Simulation summary

* TlRhPaS$_{3}$ (thallium rhodium protactinium sulfide) (space group Cmcm, orthorhombic): r2SCAN meta-GGA permittivity at 633 nm (ε1) 5.9, permittivity at 633 nm (ε2) 7.7
* SmIr$_{2}$B$_{2}$ (samarium iridium boride) (space group Fddd, orthorhombic): r2SCAN meta-GGA permittivity at 633 nm (ε1) 7.8, permittivity at 633 nm (ε2) 11
* Ba3Ag4Zn4 (space group Immm): r2SCAN meta-GGA permittivity at 633 nm (ε1) -12, permittivity at 633 nm (ε2) 11
* As1 Sb3 Se2 Y6 (space group C2/m, monoclinic): r²SCAN+rVV10 permittivity at 633 nm (ε1) 8.3, permittivity at 633 nm (ε2) 6.5
* intermetallic VFeCoIr (space group Pmmm, orthorhombic): r2SCAN meta-GGA permittivity at 633 nm (ε1) 11, permittivity at 633 nm (ε2) 51
* intermetallic Sc$_{5}$Rh$_{2}$Ga$_{5}$ (space group Immm, orthorhombic): r2SCAN meta-GGA permittivity at 633 nm (ε1) 3.7, permittivity at 633 nm (ε2) 19
* intermetallic Y$_{3}$Cu$_{2}$Au$_{4}$ (space group C2/m, monoclinic): r2SCAN meta-GGA permittivity at 633 nm (ε1) -11, permittivity at 633 nm (ε2) 10
* intermetallic Sc$_{4}$Hf$_{4}$Zr (space group C2/m, monoclinic): r2SCAN meta-GGA permittivity at 633 nm (ε1) 0.98, permittivity at 633 nm (ε2) 22
* intermetallic SrIr$_{2}$In$_{5}$ (space group Immm, orthorhombic): r2SCAN meta-GGA permittivity at 633 nm (ε1) -3.5, permittivity at 633 nm (ε2) 20
* BaAg9Zn3 (space group C2/m): r2SCAN meta-GGA permittivity at 633 nm (ε1) -18, permittivity at 633 nm (ε2) 11
* Ca4AuGe3 (space group Pmm2): r2SCAN meta-GGA permittivity at 633 nm (ε1) 5.5, permittivity at 633 nm (ε2) 13
* Y2MgNi (space group P4/mmm): r2SCAN meta-GGA permittivity at 633 nm (ε1) -1.7, permittivity at 633 nm (ε2) 15
* ZnAl6 (space group Cmcm): r2SCAN meta-GGA permittivity at 633 nm (ε1) -56, permittivity at 633 nm (ε2) 23
* intermetallic Sc$_{2}$Mg$_{2}$AuCd$_{3}$ (space group P-4m2, tetragonal): r2SCAN meta-GGA permittivity at 633 nm (ε1) -2.5, permittivity at 633 nm (ε2) 10
* intermetallic AgAu$_{3}$Al$_{2}$ (space group C2/m, monoclinic): r2SCAN meta-GGA permittivity at 633 nm (ε1) -13, permittivity at 633 nm (ε2) 21
* intermetallic Sc$_{2}$Ag$_{8}$Zn (space group C2/m, monoclinic): r2SCAN meta-GGA permittivity at 633 nm (ε1) -3.3, permittivity at 633 nm (ε2) 15
* intermetallic Sc$_{3}$Al (space group Pm-3m, cubic): r2SCAN meta-GGA permittivity at 633 nm (ε1) -7.1, permittivity at 633 nm (ε2) 16
* Ir$_{2}$AgB$_{2}$ (iridium silver boride) (space group I4/mmm, tetragonal): r2SCAN meta-GGA permittivity at 633 nm (ε1) 6.7, permittivity at 633 nm (ε2) 29
* intermetallic Sc$_{2}$RuZn$_{3}$ (space group R-3m, rhombohedral): r2SCAN meta-GGA permittivity at 633 nm (ε1) 1.8, permittivity at 633 nm (ε2) 22
* Sc$_{3}$Pt$_{4}$Ge$_{4}$ (scandium platinum germanide) (space group Immm, orthorhombic): r2SCAN meta-GGA permittivity at 633 nm (ε1) 10, permittivity at 633 nm (ε2) 22
* h-W$_{2}$N$_{3}$: r²SCAN+rVV10 permittivity at 633 nm (ε1) 12, permittivity at 633 nm (ε2) 6.6
* intermetallic TiNbIn$_{2}$ (space group P4/mmm, tetragonal): r2SCAN meta-GGA permittivity at 633 nm (ε1) 1.1, permittivity at 633 nm (ε2) 17
* BaGaSn (space group P3m1): r2SCAN meta-GGA permittivity at 633 nm (ε1) 2.3, permittivity at 633 nm (ε2) 19
* intermetallic La$_{8}$RhIr$_{3}$Au$_{4}$ (space group R-3m, rhombohedral): r2SCAN meta-GGA permittivity at 633 nm (ε1) -7.8, permittivity at 633 nm (ε2) 17